Computed values

Co occupying a Ni site at the coincidence-site-lattice Σ5 (210)[001] symmetric tilt boundary in fluorite NiSi₂ (1 solute atom per 1.30 nm²) was studied in RPBE (remark: not checked against measurements), where its minimum segregation energy over all sites, relative to a substitutional site in bulk NiSi₂ (negative if bound) equals 0.06 eV.
As substituting for Si at the metastable form of the coincidence interface of Si-terminated NiSi2(111) with O-terminated α-quartz SiO2(0001) (one solute atom per 0.88 nm², with SiO₂ strained 2.4% and 2.4% to fit a 7:4 surface-cell match at 19.1° rotation) was studied in r2SCAN (remark: not checked against measurements; an idealized interface, with no sites tried inside the SiO2; the partner has distorted; the clean interface may be only metastable), where its minimum segregation energy over all sites, relative to a substitutional site in bulk NiSi₂ (negative if bound) equals -1.33 eV.